Computed values

r2SCAN meta-GGA run on monoclinic CdMg2HgTe4 (Cm) finished: electron effective mass = 0.10 m_0
PBEsol+D3 run on triclinic AuLa3S6 (P-1) finished: electron effective mass = 1.20 m_0
GGA-PBEsol run on orthorhombic Mg12Rb2CsAs9 (Cmmm) finished: electron effective mass = 0.35 m_0
GGA-PBEsol run on trigonal Zn6Te5S (P31m) finished: electron effective mass = 0.11 m_0
GGA-PBEsol run on rhombohedral Sb4SiSe2S6 (R3m) (remark: doubtful) finished: electron effective mass = 0.28 m_0
GGA-PBEsol run on orthorhombic HgMg4SeTe4 (Imm2) finished: electron effective mass = 0.16 m_0
r2SCAN meta-GGA run on rhombohedral BiInCs2I6 (R3) (remark: doubtful) finished: electron effective mass = 0.16 m_0
rev-vdW-DF2 run on cubic SnOsNbLi (F-43m) (remark: doubtful: the gap is so narrow that the bands may be inverted) finished: electron effective mass = 0.34 m_0
GGA-PBEsol run on monoclinic Hg2Mg2SeS3 (Pm) finished: electron effective mass = 0.13 m_0
r2SCAN meta-GGA run on tetragonal PdRb2H4 (P42/mnm) finished: electron effective mass = 0.96 m_0
MGGAC run on orthorhombic Zn2MgCaSe4 (Amm2) finished: electron effective mass = 0.24 m_0
HSE06 hybrid DFT run on orthorhombic Cd2MgSSe2 (Imm2) finished: electron effective mass = 0.17 m_0
GGA-PBEsol run on SrCO3 (R32) finished: electron effective mass = 0.68 m_0
rVV10 run on Bi2I5Br (P1) finished: electron effective mass = 0.49 m_0
r2SCAN+D3(BJ) run on monoclinic AlSc4YN6 (C2/m) (remark: doubtful) finished: electron effective mass = 0.28 m_0
GGA-PBEsol run on MgCdZnHgS4 (I-4) finished: electron effective mass = 0.15 m_0